DFT results

In2CrSbO8 (space group Cmmm) by r²SCAN+U and HSE06 => optical dielectric constant 5.59, ionic dielectric constant 38.7, real part of the refractive index 2.36, double refraction 0.434, normal-incidence reflectivity from ε_∞ 0.164, α_e 20.2 Å³ per formula unit
corundum-type lutetium(III) sulfide by r2SCAN => vibrational contribution to the free energy at 50 K 33 meV atom⁻¹, vibrational contribution to the free energy at 100 K 29 meV atom⁻¹, vibrational contribution to the free energy at 200 K 10 meV atom⁻¹, vibrational contribution to the free energy at 298 K -19 meV atom⁻¹, vibrational contribution to the free energy at 600 K -151 meV atom⁻¹, vibrational contribution to the free energy at 1000 K -385 meV atom⁻¹
Rb2Te2 (space group P-62m) by r²SCAN and r²SCAN+rVV10 => ε(0) 5.8
AgHg2AlSe4 (space group I-42m), Al 2p level, reference: aluminium, in space group 225 by r2SCAN => core-level binding energy referenced to the VBM 73.20 eV, binding energy shift ΔE_B 0.50 eV, core-level shift excluding final-state screening -0.24 eV, final-state contribution to the core-level shift 0.74 eV
Fe2Pt2O7 (space group Fd-3m), absolute temperature 300 K by r²SCAN+U => κ_lat 6.2 W/(m K), lattice thermal conductivity κ_pure of isotopically pure material 6.2 W/(m K), lattice thermal conductivity of a polycrystal with 100 nm grains 3.7 W/(m K), lattice thermal diffusivity (D_lat) 2.1 mm²/s, volumetric heat capacity at constant volume 2.93 MJ/(m³ K), heat-capacity-weighted mean anharmonic linewidth relative to frequency (%) 3.7
RbAg3Se2 (space group C2/m) by r2SCAN => average phonon frequency of the Rb atoms 67 cm-1, average phonon frequency of the Ag atoms 75 cm-1, average phonon frequency of the Se atoms 120 cm-1
Gd2NBr3 (space group P-1), absolute temperature 300 K by r²SCAN+rVV10 => frequency below which phonons contribute 50% of κ_L in 100 nm grains 31 cm-1, frequency below which phonons contribute 90% of κ_L in 100 nm grains 450 cm-1
CuCoZrS4 (space group Imma) by r²SCAN+SOC (remark: The undoped crystal's own electrons and holes change the coefficient by 10 μV/K or more up to 10¹⁸ per cm³ at 300 K, up to 10²⁰ at 600 K and up to 10²⁰ at 900 K, and the second set's often at heavier doping and lower temperature too. Those values, of which some even have their sign reversed, hang on the gap, and on giving electrons and holes the same relaxation time. r2SCAN usually makes a gap too narrow) => intrinsic Seebeck coefficient at 300 K with DOS scattering -94 μV K⁻¹, intrinsic Seebeck coefficient at 600 K with DOS scattering -47 μV K⁻¹, intrinsic Seebeck coefficient at 900 K with DOS scattering -26 μV K⁻¹
PdPtAuIn (space group Pmmm) by r2SCAN => superconducting T_c for a Coulomb pseudopotential of 0.10 0.00 K, superconducting T_c for a Coulomb pseudopotential of 0.16 0.00 K
γ-zirconium monohydride by r2SCAN => E_f -0.49 eV per atom
SrDy2S4 (space group Pnma) by r2SCAN => Fröhlich α (electrons) 1.81, polaron binding energy for electrons 63 meV, conduction-band polaron mass 0.75 mₑ, Frohlich coupling strength for holes 2.51, hole-polaron binding energy E_b 91 meV, ⟨ħω_LO⟩ 34 meV
La3WO6(BO3) (space group P6_3) by r2SCAN => rms displacement of O along c at 298 K 0.098 Å, square root of the mean-square displacement (MSD) of O along an axis normal to c at 298 K 0.105 Å